* Bi4Sb2Se9 in C2/m: rev-vdW-DF2 (remark: doubtful: the gap is so narrow that the bands may be inverted) average electron effective mass 0.11 mₑ
* Sc₃Ag₂Ga₄(110) in C2/m, 11.8 Å slab: HISS mean density of states in a window of roughly ±0.2 eV centred on EF 0.264 states/eV per atom
* Bi₂O₂Te in I4/mmm, substitutional Cl impurity at the O site, substituted fraction x = 1/10: r²SCAN (remark: doubtful) substitution energy E_sub 2.3 eV
* BaCo₂Ga₉ in P6/mmm, neutral Ga vacancy (10-fold site), supercell of 24 atoms: HISS mean density of states in a window of roughly ±0.4 eV centred on EF 0.232 states/eV per atom